tetragonal CdSe4Zn3 in P-4m2, no. 115
functional: r²SCAN+rVV10 and r²SCAN
mean longitudinal optical phonon energy: 29 meV

tetragonal Na3S4Sb in P-421c, no. 114
functional: DFT (r2SCAN)
mean longitudinal optical phonon energy: 23 meV

hexagonal AsBa in P-62m, no. 189
functional: r²SCAN+rVV10 and r²SCAN
mean longitudinal optical phonon energy: 19 meV

hexagonal AlLa3MgS7 in P63, no. 173
functional: DFT (r2SCAN)
mean longitudinal optical phonon energy: 34 meV

monoclinic O6RhSbSr2 in P21/c, no. 14
functional: DFT (r2SCAN)
mean longitudinal optical phonon energy: 56 meV

tetragonal O4PtTi in I41md, no. 109
functional: DFT (r2SCAN)
mean longitudinal optical phonon energy: 58 meV

tetragonal SeTeZn2 in P-4m2, no. 115
functional: r²SCAN+rVV10 and r²SCAN
mean longitudinal optical phonon energy: 28 meV

cubic Ag3NbS4 in P-43m, no. 215
functional: r²SCAN+rVV10 and r²SCAN
mean longitudinal optical phonon energy: 42 meV

trigonal SSe4Zn5 in P3m1, no. 156
functional: DFT (r2SCAN)
mean longitudinal optical phonon energy: 33 meV

tetragonal BeMgP4Si2 in I-4, no. 82
functional: DFT (r2SCAN)
mean longitudinal optical phonon energy: 61 meV

MgMo3S4 in P-1
functional: DFT (r2SCAN)
mean longitudinal optical phonon energy: 24 meV

LiSiON in Pca21
functional: DFT (r2SCAN)
mean longitudinal optical phonon energy: 98 meV

orthorhombic AlBa3ClS4 in Pnma, no. 62
functional: r²SCAN+rVV10 and r²SCAN
mean longitudinal optical phonon energy: 28 meV

rhombohedral Al4CdSSb4 in R3m, no. 160
functional: r²SCAN+rVV10 and r²SCAN
mean longitudinal optical phonon energy: 32 meV

trigonal Ba3S2Se in P-3m1, no. 164
functional: r²SCAN+rVV10 and r²SCAN
mean longitudinal optical phonon energy: 28 meV

orthorhombic S4Sc2Sr in Pnma, no. 62
functional: DFT (r2SCAN)
mean longitudinal optical phonon energy: 44 meV